r2SCAN+rVV10 run on α-cristobalite SiO₂(101) surface with 4.9 single silanol groups per nm², loss peak (mostly the O-H stretch of OH bonded to Si) in the infrared difference spectrum (after less before, reacting groups only, field normal to the surface, 20 cm-1 line width) of the step O-SiH2I* + H2O → O-SiH2(OH)* + HI (earlier: SiH2I2 binds at O-H and loses I as HI), cell covering 1.6 square nanometres (remark: not checked against measurements; the product may have lower forms) finished: integrated IR intensity of a single line as high as the loss peak, per cell = 38 km/mol
HSE06 run on an N vacancy near the interface of Si2N2O on Si(001), 1.4 Å into the amorphous Si2N2O from interface 1, at a site bonded to 3 Si (remark: one site in one model) finished: net spin moment, q = +1 = 0.00 μ_B, minimum Si–Si distance across the vacancy (q = +1) = 2.48 Å
harmonic transition-state theory on r2SCAN+rVV10//rev-vdW-DF2 run on reaction MoCp2Cl2* → MoCp2Cl* + Cl* on Mo(110) precovered with 1.7 (Cp) per nm², 1.75 nm² of surface per periodic cell (remark: the same calculation in rev-vdW-DF2 missed its lab check on clean surfaces' barriers; the path may rise further; any barrier to entering the layer is left out; only an estimate, as no saddle converged; may be too fast, as any rise to the separated fragments isn't counted; further bonds break past the saddle) finished: log10 of the reactive sticking coefficient at 300 °C, neglecting site blocking by the layer = 0.0
PBEsol on r2SCAN geometries run on tungsten (W) (Pm3̄n, No. 223), Bi in solid solution (remark: the same calculation in r2SCAN missed its lab check on differences between solutes) finished: activation energy for vacancy-mediated diffusion at equilibrium, referenced to the most stable site = 5.82 eV
PBE0-D3(BJ)/SMD//B3LYP-D4 run on aqueous-phase oxidation of SiH₂(GeH₃)-GeH₃ (a model cluster for SiGe) with H₂O₂ at the Si-Ge bond, stepwise oxidation mechanism, 6 additional explicit waters, etchant concentration 1 mol/L (remark: this method missed its lab check; in ωB97M-V/SMD it lies below a neighboring minimum, so is no barrier from that side) finished: G(TS1) − G(separated reactants) for Si–O bond formation with H transfer at 25 °C = 85.8 kJ mol⁻¹
LC-ωPBE-D3(BJ)/SMD//B3LYP-D4 with no outer waters run on aqueous conversion of [Zr(C5H8NO2)(OH)3(H2O)] (distorted octahedral, singlet, ligand bound by 1 amine N and 1 carboxyl O) to [Zr(C5H9NO2)(OH)4(H2O)] (octahedral, singlet, ligand bound by 1 carboxyl O, protonated at amine N), balanced by liquid water; ligand, in any protonation state: L-prolinate (remark: not checked against measurements) finished: standard Gibbs energy difference (products − reactants) at 25 °C = 21.9 kJ mol⁻¹
r2SCAN-D4/SMD//B3LYP-D4 run on Si(OH)₃-Si(SiH₃)₂GeH₃ as a SiGe cluster model, Si-Si bond oxidized by CH3CO3H(aq), stepwise oxidation mechanism, 3 additional explicit waters, etchant concentration 1 mol/L (remark: this method missed its lab check; the change with temperature is unreliable) finished: log10 of the reaction rate per bond in 1/s from the Eyring equation at 80 °C with 1 M etchant = 2.7
DD-PBE0 on HSE06 geometries run on 4H-SiC (P63mc), N on C's site next to Si on C's site, 4H polytype, charge 0, spin 1/2, on the hexagonal site of C and the quasi-cubic site of C, about Cs symmetry, nucleus: Si with 2 C at 1.87 Å, 1 N at 1.91 Å and 1 Si at 2.17 Å, with the most spin (remark: this charge is never the stable one; the isotropic part lacks core polarization) finished: ²⁹Si isotropic hf coupling (Axx + Ayy + Azz)/3 = -101 MHz, ²⁹Si anisotropic hyperfine parameter b (with A∥ = a + 2b) = -15.1 MHz
r2SCAN+rVV10 run on a 3-atom Sn cluster on Si(100)-(2×1), with one H on each dimer atom, unreacted with the surface (remark: this method missed its lab check; rests on an intact structure that is metastable against reacting with the surface; the heaped form may be barely stable, or a saddle) finished: E(heaped or upright) − E(flat-lying) = -0.42 eV
r2SCAN+rVV10 on r2SCAN geometries run on an extra Ta atom in amorphous Si3N4, charge +3, Fermi level at mid-gap, mean over cells' lowest sites (remark: not checked against measurements; a learned potential made the glass; the guest binds to a flaw of the glass in some cells) finished: dissolution energy relative to bulk Ta = 3.04 eV, formation energy with μ_Ta set to the energy of an isolated Ta atom = -5.26 eV
optB88-vdW//rev-vdW-DF2 run on AlClI2 adsorbed on Al/Cu-terminated η2-CuAl(001) (axes b < c < a) (remark: the same calculation in rev-vdW-DF2 missed its lab check) finished: surface binding energy of the adsorbate, Eb (negative if bound) = -2.52 eV, formation energy referenced to solid Al and gas-phase HCl, HI and H₂ = -5.58 eV
harmonic transition-state theory on r2SCAN+rVV10//rev-vdW-DF2 run on SiH₃Cl* → SiH₃* + Cl* step on Si-terminated NbSi₂(101̄2) at a CH₃O precoverage of 7.8 nm⁻², 1.53 nm² of surface per periodic cell (remark: the same calculation in rev-vdW-DF2 missed its lab check on clean surfaces' barriers; the saddle has no imaginary mode on a rigid slab; the surface itself rearranges; the layer rearranges into a higher form than its reference, and a lower one may exist; the barrier may be too low, as DFT didn't follow the whole path) finished: log10 of the reactive sticking coefficient at 300 °C, neglecting site blocking by the layer = -19.3
rev-vdW-DF2 run on SiH₃ on CoSi₂(111), Si-terminated, precovered with iPr-dad (0.7 nm⁻²), 1.49 nm² cell, iPr-dad: 1,4-diisopropyl-1,4-diazabutadiene finished: d_min(Si–Co), adsorbate Si to surface Co = 2.36 Å, minimum Si-Si bond length between adsorbate and surface = 2.87 Å, intramolecular Si–H bond length of the adsorbed species = 1.51 Å
PBEsol on r2SCAN geometries run on molybdenum phosphide (MoP) (P6̄m2, No. 187), Cd incorporated on the Mo sublattice (remark: not checked against measurements) finished: dissolution energy of Cd with elemental bulk Cd and Mo as reference states = 3.82 eV
harmonic transition-state theory on optB88-vdW//rev-vdW-DF2 run on the reaction Al(CH3O)(CH3)* → Al(CH3)* + CH3O* on Al-terminated D023-ZrAl3(110) (remark: the same calculation in rev-vdW-DF2 missed its lab check on barriers) finished: log10(k1/s⁻¹), forward step, T = 200 °C = 5.7, log10(k1/s⁻¹), forward step, T = 300 °C = 6.8, log10(k1/s⁻¹), forward step, T = 400 °C = 7.6, log10 of the reverse rate constant in s⁻¹ at 300 °C, per site at unit coverages = 8.4
r2SCAN run on V_O–N complex near the a-Al₂O₃/β-Ga₂O₃(2̄01) interface, depth 1.1 Å in β-Ga₂O₃ (from interface 1) (remark: one site in one model; not checked against measurements) finished: dissociation energy for release of a free N atom, defect charge q = +1 in both initial and final states = 4.08 eV, dissociation energy for release of a free N atom, defect charge q = 0 in both initial and final states = 4.75 eV, binding energy (positive if bound) relative to a free N atom (Fermi level at the VBM of β-Ga2O3) = 2.35 eV, binding energy (positive if bound) relative to a free N atom (Fermi level at mid-gap of β-Ga2O3) = 4.75 eV, binding energy (positive if bound) relative to a free N atom (Fermi level at the CBM of β-Ga2O3) = 5.60 eV